First-principles data

Si(110) surface with H termination, reaction BCl3(g) + H* → BCl2* + HCl(g) (exchange with a surface group; the two bonds swap partners) at a surface Si atom, 1.25 nm² cell | transition-state theory on ωB97M-V//r²SCAN+rVV10 (remark: not checked against measurements) | log₁₀ of the rate of crossing the barrier from the gas, per free site, in s⁻¹, at p = 1 Torr and T = 400 °C -12.4 | log₁₀ of the rate of crossing the barrier from the gas, per free site, in s⁻¹, at p = 1 Torr and T = 600 °C -8.9 | log₁₀ of the rate of crossing the barrier from the gas, per free site, in s⁻¹, at p = 1 Torr and T = 800 °C -6.8 | log₁₀ of the rate of crossing the barrier from the gas, per free site, in s⁻¹, at p = 1 Torr and T = 1000 °C -5.2 | log k (base 10, s⁻¹) referenced to the adsorbed state, T = 400 °C -4.1 | log k (base 10, s⁻¹) referenced to the adsorbed state, T = 600 °C -0.3